DFT results

Formula; Symmetry; Method; Calculated energy gap [eV]; experimental value
tetragonal CuMn14S14I; #82; HSE; 2.96; -
chalcopyrite AgInSe2; -; r²SCANh; 0.97; band gap 1.24 eV (chalcopyrite, 300 K)
orthorhombic GeSi2O6; #62; HSE; 6.03; -
cubic strontium platinum telluride (SrPtTe); #198; HSE; 0.39; -
tetragonal mercury indium tin phosphide (HgIn2SnP4); #121; HSE; 0.90; -
RhCuZn2Sb2; I-42d; HSE; 0.00; -
BiNb3O10; P-1; HSE; 2.85; -
tetragonal ZnGaAlSiAs4; #113; HSE; 1.90; -